First-principles data

## Hf2PdH2 (space group I4/mmm), +3% biaxial strain in the (001) plane, other dimensions held
GGA-PBE results
remark: doubtful
energy relative to the unstrained cell: 19.55 meV/atom

## W2MoS3Se3, sheet, +1% biaxial strain in its plane
Stillinger-Weber (force field) results
energy relative to the unstrained cell: 2.608 meV/atom
mean in-plane stress, positive in tension: 1.375 N/m

## Sn2NbTiO6 (space group I4mm), +1.5% biaxial strain in the (001) plane
PET-MAD-S 1.6 (machine-learned potential) results
energy relative to the unstrained cell: 1.428 meV/atom
mean in-plane stress, positive in tension: 1.174 GPa

## In2MnFeO6 (space group P-6m2), +3% biaxial strain in the (0001) plane
PET-OMat-S (machine-learned potential) results
energy relative to the unstrained cell: 17.60 meV/atom
mean in-plane stress, positive in tension: 7.219 GPa

## GeSi2O6 (space group C222), +3.6% biaxial strain in the (100) plane, other dimensions held
PET-OMat-S+D3(BJ) (machine-learned potential) results
energy relative to the unstrained cell: 29.49 meV/atom
mean in-plane stress, positive in tension: 8.456 GPa

## TaNbSe2S2I4, sheet, +3% uniaxial strain in its plane, at right angles to a shortest lattice vector, other dimensions held
PET-OMAD-S (machine-learned potential) results
energy relative to the unstrained cell: 4.385 meV/atom
uniaxial stress, positive in tension: 1.099 N/m

## KCrAs2O7 (space group C2), -4.5% biaxial strain in the (001) plane
SevenNet-0 (machine-learned potential) results
remark: doubtful: the cells may differ in a second way, such as a distortion that only some of them made, so their differences needn't come from the stated change
energy relative to the unstrained cell: 14.44 meV/atom
mean in-plane stress, positive in tension: -2.385 GPa

## ZrN (space group P63/mmc), -3% uniaxial strain along [1-100]
SevenNet-l3i5 (machine-learned potential) results
energy relative to the unstrained cell: 12.03 meV/atom
uniaxial stress, positive in tension: -10.43 GPa

## defect chalcopyrite ZnIn2Se4, +2.25% biaxial strain in the (001) plane, other dimensions held
PET-OMAD-S (machine-learned potential) results
energy relative to the unstrained cell: 5.744 meV/atom
mean in-plane stress, positive in tension: 1.456 GPa

## Na3VO4 (space group I-42m), +1.6% biaxial strain in the (001) plane
GGA-PBE results
energy relative to the unstrained cell: 1.192 meV/atom
mean in-plane stress, positive in tension: 0.761 GPa

## Hf5S2Se8 (space group P-3m1), +1.5% biaxial strain in the (0001) plane
PBE+D3(BJ) results
energy relative to the unstrained cell: 4.627 meV/atom
mean in-plane stress, positive in tension: 2.095 GPa

## GeSi3 (space group P3m1), -1.2% biaxial strain in the (0001) plane
Tersoff (force field) results
energy relative to the unstrained cell: 3.922 meV/atom
mean in-plane stress, positive in tension: -2.568 GPa

## zincblende GaN, +1.5% biaxial strain in the (001) plane
PBE+D3(BJ) results
remark: doubtful: it includes the strain energy of another functional's geometry
energy relative to the unstrained cell: 7.052 meV/atom

## HfPtSi2 (space group Pmc21), -3.6% biaxial strain in the (010) plane, other dimensions held
r²SCAN results
remark: doubtful
energy relative to the unstrained cell: 43.86 meV/atom

## HfGe2SiO8 (space group Pm), -1.6% biaxial strain in the (001) plane
GGA-PBEsol results
energy relative to the unstrained cell: 5.840 meV/atom
mean in-plane stress, positive in tension: -5.971 GPa

## BaTiO3 (space group Amm2), -1.6% uniaxial strain along [100]
rigid-ion Morse (force field) results
remark: doubtful
energy relative to the unstrained cell: 1.368 meV/atom
uniaxial stress, positive in tension: -2.203 GPa